HSE gives a neutral F interstitial in ScIn2Ga2N5 (space group R3m) (30-atom cell) a calculated widest gap near the Fermi level of 1.849 eV and a calculated gap between filled and empty levels of 0.000 eV.